Calculated properties

According to r2SCAN, cubic Pt6Zn2N in Fm-3m has a density of states within about 0.2 eV of the Fermi level of 0.551 states/eV per atom.
According to HISS, Mo2CoB2 in Immm (+1% biaxial strain in the (001) plane) has a density of states within about 0.2 eV of the Fermi level of 0.380 states/eV per atom, an energy relative to the unstrained cell of 4.365 meV/atom and a mean in-plane stress, positive in tension of 7.062 GPa.
At the PBEsol level, orthorhombic Y2CuAgSn in Amm2 (pressurized to 2 GPa) shows a density of states within about 0.2 eV of the Fermi level of 0.707 states/eV per atom.
According to HSE06, Sc3Zn2Al in P-3m1 has a density of states within about 0.2 eV of the Fermi level of 0.532 states/eV per atom.
According to HSE06, tetragonal Nb8Ag in I4/mmm (biaxial ε∥ = +1%, (001) plane) has a density of states within about 0.2 eV of the Fermi level of 0.769 states/eV per atom, an energy relative to the unstrained cell of 2.532 meV/atom and a mean in-plane stress, positive in tension of 2.147 GPa.
At the LDA (VWN) level, orthorhombic Ti2NbGe6 in C222 shows a density of states within about 0.2 eV of the Fermi level of 0.362 states/eV per atom.
At the HSE06 level, tetragonal CaZnGe in P4/nmm shows a density of states within about 0.2 eV of the Fermi level of 0.146 states/eV per atom, a shear modulus (Hill average) of 38.15 GPa, a Young's modulus (Hill average) of 93.07 GPa, an elastic constant C11 of 113.3 GPa, an elastic constant C12 of 22.20 GPa and an elastic constant C13 of 33.02 GPa.
At the TM level, cubic MgLaScCd in F-43m shows a density of states within about 0.2 eV of the Fermi level of 1.176 states/eV per atom and a mean Fermi velocity of 2.598 10⁵ m/s.
At the PBEsol+SOC level, Sn2PbSi5 in P-42m (-0.75% uniaxial strain along [001]) shows a density of states within about 0.2 eV of the Fermi level of 0.028 states/eV per atom.
According to PBEsol+SOC, orthorhombic Lu3C in Immm (lattice fixed to that of Y3C) has a density of states within about 0.2 eV of the Fermi level of 1.231 states/eV per atom.
According to WC, tetragonal Ag2Cu in P4/nmm has a density of states within about 0.2 eV of the Fermi level of 0.279 states/eV per atom.
According to vdW-DF2, orthorhombic La2ZrScGe2 in Immm has a density of states within about 0.2 eV of the Fermi level of 1.415 states/eV per atom.
At the TM level, tetragonal ScZrTi2Sb2 in I4mm shows a density of states within about 0.2 eV of the Fermi level of 0.797 states/eV per atom.
At the HISS level, triclinic Mg3Hf4Zr2 in P-1 shows a density of states within about 0.2 eV of the Fermi level of 0.383 states/eV per atom.
According to LDA, orthorhombic NbWB2 in Pmc21 has a density of states within about 0.2 eV of the Fermi level of 0.371 states/eV per atom.
At the WC+SOC level, TiIrRhPt in Pmmm shows a density of states within about 0.2 eV of the Fermi level of 0.521 states/eV per atom and a mean Fermi velocity of 4.980 10⁵ m/s.
According to HSE06, monoclinic MoIrCuAl3 in P2/m has a density of states within about 0.2 eV of the Fermi level of 0.347 states/eV per atom.
At the mBEEF level, GdSnN in P4/nmm shows a density of states within about 0.2 eV of the Fermi level of 0.437 states/eV per atom, a spin polarisation near the Fermi level of 20.41 % and a largest spin moment on one atom of 6.809 μB.
At the v2-sregTM level, trigonal NbWS3Se in P3m1 shows a density of states within about 0.2 eV of the Fermi level of 0.468 states/eV per atom.
According to HISS, hexagonal ordered PdIn0.5Al0.5 in P63/mmc has a density of states within about 0.2 eV of the Fermi level of 0.251 states/eV per atom.
At the HSE06 level, orthorhombic Sb3GaN2As2 in Cmm2 shows a density of states within about 0.2 eV of the Fermi level of 0.205 states/eV per atom.
At the HSE06+D3(BJ) level, rhombohedral V2CSe2 in R-3m shows a density of states within about 0.2 eV of the Fermi level of 0.216 states/eV per atom.
At the HSE06 level, trigonal MgYAu2Cd2 in P-3m1 (biaxial ε∥ = +1%, (0001) plane) shows a density of states within about 0.2 eV of the Fermi level of 0.400 states/eV per atom, an energy relative to the unstrained cell of 2.570 meV/atom and a mean in-plane stress, positive in tension of 1.922 GPa.
At the r²SCAN+rVV10 level, Sc2Zr2BiSb in I4mm (on the lattice of Sc2Ti2BiSb) shows a density of states within about 0.2 eV of the Fermi level of 0.850 states/eV per atom.
At the r²SCAN+SOC level, tetragonal TaTi5Rh2 in P-4m2 shows a density of states within about 0.2 eV of the Fermi level of 1.218 states/eV per atom.
At the SCAN level, trigonal RbMoSeO6 in P312 (+3% strain applied along the [11-20] axis) shows a density of states within about 0.2 eV of the Fermi level of 0.190 states/eV per atom.
According to SOGGA, LaCu4In in Cmmm has a density of states within about 0.2 eV of the Fermi level of 0.542 states/eV per atom.
At the HISS+SOC level, Ta2SiB in P63/mmc shows a density of states within about 0.2 eV of the Fermi level of 0.322 states/eV per atom.
According to r²SCAN+rVV10, rhombohedral Al5N2As2Sb in R3m (remark: doubtful) has a density of states within about 0.2 eV of the Fermi level of 0.175 states/eV per atom.
According to SOGGA, cubic LaYPdZn in F-43m has a density of states within about 0.2 eV of the Fermi level of 0.715 states/eV per atom, a mean Fermi velocity of 3.854 10⁵ m/s, a shear modulus (Hill average) of 21.37 GPa, a Young's modulus (Hill average) of 58.47 GPa, an elastic constant C11 of 98.90 GPa and an elastic constant C12 of 61.41 GPa.
According to r2SCAN, monoclinic VPt in P21/m has a density of states within about 0.2 eV of the Fermi level of 0.965 states/eV per atom and a mean Fermi velocity of 3.271 10⁵ m/s.
According to r²SCAN-L, tetragonal MoNi6Zn in P4/mmm (remark: doubtful: the average over energy may be far from the value at the Fermi level itself, and can even change the other way) has a density of states within about 0.2 eV of the Fermi level of 0.429 states/eV per atom.